Simulation summary

DFT (PBEsol) gives an As substitutional on Se in Sb4SeS5 (space group P2_1/m) (1 in 4) a calculated widest gap in the density of states around EF of 0.803 eV and a calculated energy gap between occupied and unoccupied states of 0.000 eV.
PBE+D3(BJ) gives Mg2Zn2Br3Cl5 (space group P1) (remark: doubtful) a mh* (harmonic average over directions) of 1.287 m_0.